With DFT-HSE06, we obtain for Fe2NiPd [Cmmm] (in the Fe2PtPd lattice) a net magnetic moment of 2.02 μB per atom.
With DFT-r2SCAN, we obtain for Mn4Zn3GaPb4 [Amm2] (remark: not the ground state) a net magnetic moment of 1.20 μB per atom.